First-principles data

Task: estimate the transition-state theory on rev-vdW-DF2//r2SCAN+rVV10 result for MoO2Br2 adsorbed on a full inhibitor layer of bis(dimethylamino)dimethylsilane (bound by SiMe2(NMe2)2 + H* → SiC4H12N* + C2H7N; 2.1 per nm²) on amorphous SiO2 with 4.1 OH per nm² (1.45 nm² cell, gas at 10 Pa) (remark: not checked against measurements; one patch of a glass that a learned potential made; the slab has a lower form; with estimated vibrations).
Answer: lg θ_eq for molecular adsorption at 400 °C, with no reactions considered -8.9

Q: What does RPBE//r2SCAN+rVV10 give for the etch step *In + *OH + HCl(g) → *In-Cl + H2O(g) (HCl turning OH into H2O, with its Cl going to In; once the site has reacted with 1 HCl) on adsorbate-free amorphous InGaZnO4 (1.16 nm² supercell) (remark: not checked against measurements; one patch of a glass that a learned potential made; the reference surface relaxed to a lower form)?
A: The initial-state adsorption energy E_ads (negative values indicate binding) is -0.17 eV.

Q: What does transition-state theory on rev-vdW-DF2//r2SCAN+rVV10 give for Mo(CO)6 adsorbed on a-Ta2O5 (4.7 OH/nm²) (lateral cell area 1.27 nm², under 10 Pa of gas) (remark: not checked against measurements; one patch of a glass that a learned potential made; the slab has a lower form)?
A: The lg θ_eq for molecular adsorption at 250 °C, with no reactions considered is -8.3.

Q: What does r2SCAN+rVV10//rev-vdW-DF2 give for AlH3 adsorbed on Mo(110) (remark: the same calculation in rev-vdW-DF2 missed its lab check; some starts fell apart, so it may be short-lived)?
A: The ΔE_ads (negative for stable adsorption) is -3.54 eV and the formation energy with respect to solid Al and gas-phase H2 is -1.99 eV.

Q: What does DD-RSH-CAM give for a palladium interstitial (Pd_i) in orthorhombic hafnium oxide HfO2 (space group Pca21, #29) (remark: a lower state may be missing; less sure for a partly filled d or f shell; this method missed its lab check)?
A: The transition level ε(+4/+2) measured from the VBM is 1.69 eV, the transition level ε(+4/+2) measured down from the CBM is 5.41 eV, the transition level ε(+2/+1) measured from the VBM is 3.02 eV, the transition level ε(+2/+1) measured down from the CBM is 4.08 eV, the transition level ε(+1/0) measured from the VBM is 3.79 eV and the transition level ε(+1/0) measured down from the CBM is 3.31 eV.

Task: estimate the r2SCAN meta-GGA result for an In atom (bonded to 5 O at 2.03 to 2.46 Å) in a-InGaO (In:Ga = 2:1) (undefected host, quenched structure no. 1) (remark: such values missed their lab check, which had only other elements; a learned potential made the glass).
Answer: ¹¹⁵In NMR quadrupolar coupling parameter C_Q 202 MHz and quadrupole asymmetry parameter η 0.74

Task: estimate the r2SCAN meta-GGA result for a substitutional selenium atom (SeSi) in Si (total magnetic moment 0 μB for q = +2 and 1 μB for q = +1) (remark: such values missed their lab check).
Answer: photoluminescence linewidth at 0 K for recombination of a conduction-band electron with the defect in charge state +2 0.07 eV and full width at half maximum of the emission band at 0 K for hole capture at charge +1 0.07 eV

Q: What does collision theory for hard spheres 5 Å across give for the gas-phase insertion reaction of SiH2 with RhCl(CO)2 giving Rh(SiH2Cl)(CO)2 (remark: not checked against measurements; no saddle was found, and the real rate may be far lower; may be far slower at low pressure)?
A: The common logarithm of an upper bound on the second-order rate coefficient in cm³ molecule⁻¹ s⁻¹ at 100 °C in the infinite-pressure limit is -9.4, the common logarithm of an upper bound on the second-order rate coefficient in cm³ molecule⁻¹ s⁻¹ at 200 °C in the infinite-pressure limit is -9.3, the common logarithm of an upper bound on the second-order rate coefficient in cm³ molecule⁻¹ s⁻¹ at 300 °C in the infinite-pressure limit is -9.3 and the common logarithm of an upper bound on the second-order rate coefficient in cm³ molecule⁻¹ s⁻¹ at 400 °C in the infinite-pressure limit is -9.2.

Task: estimate the DFT (PBEsol) result for Pca2₁ HfO2 with 3.12% Ba on cation sites, compensated by vacancies on 1.56% of O sites (film orientation (111), +3% biaxial strain, Hf31BaO63 simulation cell, one quasi-random structure) (remark: not checked against measurements).
Answer: mean static relative permittivity at constant strain 28.2, through-thickness static dielectric constant at fixed strain 24.8, average high-frequency dielectric constant ε_∞ 5.08, κ along the long axis a (static, fixed strain) 22.7, constant-strain static dielectric constant, b-axis component 29.8 and clamped static relative permittivity along the polar axis c 31.9

Task: estimate the r2SCAN+rVV10 result for HNEt2 adsorbed on Ru(0001), with a full layer of H in fcc hollows (coverage 0.99 per nm², intact).
Answer: adsorption-induced deformation energy of the surface 0.11 eV, E(adsorbate in adsorbed geometry) − E(relaxed free adsorbate) 0.12 eV, interaction term of the adsorption energy, with adsorbate and surface in their deformed geometries -0.87 eV and nonlocal dispersion contribution to the adsorption energy -0.47 eV

Q: What does PBEsol + Boltzmann transport with a constant mean free path give for Pt5SnP (space group P4/mmm) (r2SCAN structure) (remark: the same calculation in r2SCAN missed its lab check; the lattice has imaginary phonons at 295 K in one or more functionals)?
A: The effective carrier density derived from the magnitude of the averaged Hall coefficient at 295 K is 2.33 ×10²² cm⁻³ and the Hall mobility at 295 K divided by the mean free path in nm is 1.53 cm² V⁻¹ s⁻¹.

Q: What does rev-vdW-DF2 give for an ordered monolayer of the alcohol C18H38O (R-OH → RO* + ½ H2, R = octadecyl) on bare Cu(111) substrate (grafting density 4.55 molecules/nm², 1 per simulation cell)?
A: The number of gauche dihedrals in the tail chains is 0 per cell, the avg. no. of bonds to substrate is 3 per molecule and the average O(molecule)–Cu(surface) bond distance is 2.04 Å.

Q: What does PBEsol (partly with r2SCAN force constants) + T-matrix and Boltzmann transport give for Zn on B's site in BN (space group F-43m) (charge +1, 2 unpaired electrons, no free-carrier scattering) (remark: the same calculation in r2SCAN missed its lab check on dopants that give free carriers; the defect's scattering is probably a little low; leaves out scattering by the defect's spin or reorientation; rough, as its spin state depends on the k-points)?
A: The κ_L at 300 K with 1 × 10¹⁷ defects/cm³ is 863 W m⁻¹ K⁻¹, the phonon heat conductivity for 1 × 10¹⁸ defects per cubic centimetre at 300 K is 822 W m⁻¹ K⁻¹, the phonon thermal conductivity at 300 K and a defect density of 1 × 10¹⁹ cm⁻³ is 648 W m⁻¹ K⁻¹, the lattice thermal conductivity at 300 K for a defect concentration of 1 × 10²⁰ cm⁻³ is 311 W m⁻¹ K⁻¹ and the κ_lat(300 K) at a defect concentration of 1×10²¹ cm⁻³ is 91.3 W m⁻¹ K⁻¹.

Q: What does ωB97M-V//ωB97X-D3(BJ) give for gaseous W(CO)5(PH3) (name: pentacarbonyl(phosphine)tungsten) (remark: not checked against measurements)?
A: The EA (vertical) is 0.10 eV.

Task: estimate the scalar-relativistic Hartree-Fock result for an isolated As⁰–Cd⁰ atom pair (lowest electronic state found, head-on collision, vs. center-of-mass energy) (remark: not checked against measurements).
Answer: r_min(E = 1 eV) 2.286 Å, r_min(E = 3 eV) 2.035 Å, r_min(E = 10 eV) 1.710 Å, r_min(E = 30 eV) 1.417 Å, r_min(E = 100 eV) 1.130 Å and r_min(E = 300 eV) 0.896 Å

Task: estimate the binary-encounter-Bethe (BEB) theory on Hartree-Fock orbitals with an ωB97M-V threshold result for gaseous RuH(PF3)2 (name: hydridobis(trifluorophosphine)ruthenium) (remark: not checked against measurements; Hartree-Fock's electronic state may differ from DFT's).
Answer: electron-impact TICS at 8 eV 0.0256 Å², electron-impact TICS at 10 eV 0.212 Å², electron-impact TICS at 12 eV 0.503 Å², electron-impact TICS at 15 eV 1.49 Å², electron-impact TICS at 20 eV 3.47 Å² and electron-impact TICS at 30 eV 8.04 Å²